Simulation summary

Crystal & System & Method & Remark & Result \\
\hline
TiN(001)/amorphous SiO$_{2}$/TiN(001) with an excess of 1.7 O atoms nm⁻² & Ti atom (bonded to 6 N at 1.98 to 2.37 Å; bonded to the added N; in the electrode's outer plane) at N on O's site (1.9 Å into the amorphous SiO2 from the electrode's outer plane) in a stack & PBEsol ΔSCF on r²SCAN geometries & atoms' shifts narrowly missed their lab check; one small model of the interface & core-level Ti 2p binding-energy shift (relative to the same atom without the defect) 0.13 eV; initial-state part of the Ti 2p shift (relative to the same atom without the defect) 0.02 eV; final-state (screening) part of the Ti 2p shift (relative to the same atom without the defect) 0.11 eV \\
o-phase Hf$_{0.5}$Zr$_{0.5}$O$_{2}$ MIM stack with TiN(111) as both electrodes & Ti atom (bonded to 5 N at 2.04 to 2.13 Å and 1 O at 2.24 Å; bonded to the added O; 2.3 Å into the electrode from the electrode's outer plane that the polarization points away from) at O on N's site (3.5 Å into the electrode from the electrode's outer plane that the polarization points towards) in a stack & r²SCAN ΔSCF & atoms' shifts narrowly missed their lab check; one small model of the interface; the stack's own moments are left out & core-level Ti 2p binding-energy shift (relative to the same atom without the defect) -0.08 eV \\
4H-SiC & pair made of a N-on-C substitution and a Ti-on-Si substitution, 4H polytype, charge +1, on the C site with 4 Si at 1.88 to 1.90 Å and the Si site with 4 C at 1.88 to 1.89 Å, atom: Ti with 3 C at 1.98 to 2.01 Å and 1 N at 2.03 Å, part of the defect & PBEsol ΔSCF on r²SCAN geometries & such values missed their lab check, which had only other elements & core-level Ti 2p binding-energy shift (relative to Ti on Si's site at charge 0) 0.81 eV \\